First-principles data

* rhombohedral Bi2Te3: r2SCAN+D4 calculated density 7.45 g/cc, energy above the lowest-energy combination of other phases -60 meV atom⁻¹ [expt.: density = 7.815 g/cm³ (tellurobismuthite)]